Computed values

According to r2SCAN+rVV10, Hf0.5Zr0.5O2:Ga (6.25 cat%) in the monoclinic P21/c phase with compensating V_O on 1.56% of sites (in-plane lattice fixed to the polar phase's (111) plane at -2% biaxial strain, most stable orientation of this phase, one Hf15Zr15Ga2O63 special quasirandom structure) (remark: the monoclinic phase is strongly distorted) has a mean Bader charge of Ga of 2.00 e, a mean Bader charge of Hf of 2.72 e, a mean Bader charge of Zr of 2.69 e and a mean Bader charge of O of -1.35 e.